{"compound": "Si₂H₆/a-InGaZnO₄, clean amorphous surface", "system": "molecularly adsorbed at 0.86 per nm²", "method": "r2SCAN+rVV10", "remark": "one small patch, and a learned potential made the glass; at best metastable, as a reacted form is lower in r2SCAN+rVV10", "shortest bond from adsorbate H to surface Ga [Å]": 2.17, "largest Δr(Si–H) upon adsorption [Å]": 0.036, "largest Si-Si bond length change, adsorbed minus free molecule [Å]": 0.013}